At the PBE+D3(BJ) level, Hg substituting for Sb in SbVS4 (P-6m2) (1 in 4) shows a density of states within about 0.4 eV of the Fermi energy of 0.626 states/eV per atom, a spin polarization ratio near the Fermi energy of -11.24 % and a maximum atom-resolved spin moment of 0.480 μB. At the DFT (PBEsol) level, the point defect Zr_Ti in orthorhombic HfTiGe2Si2 (F222, orthorhombic) (1 in 6) shows a density of states within about 0.4 eV of the Fermi energy of 0.349 states/eV per atom. At the r2SCAN meta-GGA level, Ir substituting for Pt in pyrite-type PtSb2 (Pa-3) (1 in 8) shows a density of states within about 0.4 eV of the Fermi energy of 0.199 states/eV per atom. According to RPBE, cubic V3WC4 (Pm-3m, cubic) has a density of states within about 0.4 eV of the Fermi energy of 0.547 states/eV per atom. According to DFT (PBE), trigonal HfTeSe (P3m1, trigonal) has a density of states within about 0.4 eV of the Fermi energy of 0.209 states/eV per atom. According to RPBE, Sb substituting for Ni in NiAl2O4 (Fd-3m) (1 in 4) has a density of states within about 0.4 eV of the Fermi energy of 0.276 states/eV per atom, a spin polarization ratio near the Fermi energy of -99.17 %, a net spin magnetisation per cell of 4.999 μB and a maximum atom-resolved spin moment of 1.468 μB. According to LAK, the neutral point defect Y_Au in cubic YAu4Ag (F-43m, cubic) (24-atom cell) has a density of states within about 0.4 eV of the Fermi energy of 0.399 states/eV per atom. At the DFT-LDA level, the point defect Nb_V (3-fold site) in orthorhombic V5B2Si (Fmmm, orthorhombic) (1 in 20) shows a density of states within about 0.4 eV of the Fermi energy of 0.455 states/eV per atom. According to r2SCAN meta-GGA, BaSrNb2O6 (Fm-3m) has a density of states within about 0.4 eV of the Fermi energy of 0.239 states/eV per atom. According to DFT (PBE), the point defect As_Se in hexagonal Fe2SeTe (P-6m2, hexagonal) (1 in 8) has a density of states within about 0.4 eV of the Fermi energy of 1.052 states/eV per atom, a spin polarization ratio near the Fermi energy of -42.44 % and a maximum atom-resolved spin moment of 2.362 μB. According to DFT-LDA, the point defect Mg_Si (site 5 of 5) in orthorhombic Si7C (Amm2, orthorhombic) (1 in 28) has a density of states within about 0.4 eV of the Fermi energy of 0.146 states/eV per atom. According to DFT-LDA, orthorhombic Si11PC4 (Imm2, orthorhombic) has a density of states within about 0.4 eV of the Fermi energy of 0.157 states/eV per atom.